Computed values

| Crystal | Space group | Theory | Result |
|---|---|---|---|
| HgC2NH2I2 | P-1 | r²SCAN+rVV10 | elastic constant (C24) -2.1 GPa; elastic constant (C25) -1.9 GPa; elastic constant (C26) -1.6 GPa; elastic constant (C34) -0.2 GPa; elastic constant (C35) 1.7 GPa; elastic constant (C36) 1.0 GPa |
| Y4MgS2 | Cmcm | r²SCAN+rVV10 | elastic constant (C44) 21.8 GPa; elastic constant (C55) 42.6 GPa; elastic constant (C66) 65.1 GPa |
| RbHg3Br7 | C2/m | r²SCAN+rVV10 | elastic constant (C46) -1.2 GPa |
| Cs2Sb4O11 | C2/m | DFT (r2SCAN) | elastic constant (C11) 148 GPa; elastic constant (C12) 53.3 GPa; elastic constant (C13) 56.9 GPa; elastic constant (C22) 175 GPa; elastic constant (C23) 51.2 GPa; elastic constant (C33) 172 GPa |
| VO(S2O7)(SO4) | P-1 | r²SCAN+rVV10 | elastic constant (C44) 6.9 GPa; elastic constant (C55) 35.3 GPa; elastic constant (C66) 13.4 GPa; elastic constant (C14) -2.3 GPa; elastic constant (C15) -7.1 GPa; elastic constant (C16) -7.0 GPa |
| SeF | P1 | r²SCAN+rVV10 | elastic constant (C45) -1.0 GPa; elastic constant (C46) -2.6 GPa; elastic constant (C56) 2.8 GPa |
| C10H12N8S2Zn | C2/c | r²SCAN+rVV10 | elastic constant (C11) 14.5 GPa; elastic constant (C12) 10.5 GPa; elastic constant (C13) 15.0 GPa; elastic constant (C22) 14.7 GPa; elastic constant (C23) 15.2 GPa; elastic constant (C33) 24.3 GPa |
| Sc2ZrAuN | P4/mmm | DFT (r2SCAN) | elastic constant (C11) 263 GPa; elastic constant (C12) 90.3 GPa; elastic constant (C13) 72.2 GPa; elastic constant (C33) 317 GPa; elastic constant (C44) 86.0 GPa; elastic constant (C66) 75.4 GPa |
| CaLaIrGa | Amm2 | DFT (r2SCAN) | elastic constant (C11) 102 GPa; elastic constant (C12) 54.1 GPa; elastic constant (C13) 48.9 GPa; elastic constant (C22) 90.1 GPa; elastic constant (C23) 41.5 GPa; elastic constant (C33) 79.1 GPa |
| LaMgFeAl2 | P4/mmm | DFT (r2SCAN) | elastic constant (C11) 190 GPa; elastic constant (C12) 1.3 GPa; elastic constant (C13) 3.2 GPa; elastic constant (C33) 172 GPa; elastic constant (C44) 29.2 GPa; elastic constant (C66) 32.6 GPa |
| BaLaI4 | C2/c | r²SCAN+rVV10 | elastic constant (C46) -0.7 GPa |
| Sc2Co | I4/mcm | DFT (r2SCAN) | elastic constant (C11) 111 GPa; elastic constant (C12) 67.8 GPa; elastic constant (C13) 40.0 GPa; elastic constant (C33) 155 GPa; elastic constant (C44) 1.8 GPa; elastic constant (C66) 21.2 GPa |
| Y2Rh4AlGe3 | P-4m2 | DFT (r2SCAN) | elastic constant (C11) 174 GPa; elastic constant (C12) 142 GPa; elastic constant (C13) 133 GPa; elastic constant (C33) 190 GPa; elastic constant (C44) 44.8 GPa; elastic constant (C66) 53.2 GPa |
| MoRh2B4 | Immm | DFT (r2SCAN) | elastic constant (C11) 478 GPa; elastic constant (C12) 227 GPa; elastic constant (C13) 220 GPa; elastic constant (C22) 501 GPa; elastic constant (C23) 220 GPa; elastic constant (C33) 558 GPa |
| stannite Cu2CoSiS4 | - | DFT (r2SCAN) | elastic constant (C11) 121 GPa; elastic constant (C12) 76.0 GPa; elastic constant (C13) 70.3 GPa; elastic constant (C33) 121 GPa; elastic constant (C44) 50.1 GPa; elastic constant (C66) 56.0 GPa |
| Cd3Te2Se | Cc | r²SCAN+rVV10 | elastic constant (C11) 69.1 GPa; elastic constant (C12) 36.8 GPa; elastic constant (C13) 32.5 GPa; elastic constant (C22) 68.8 GPa; elastic constant (C23) 32.8 GPa; elastic constant (C33) 72.9 GPa |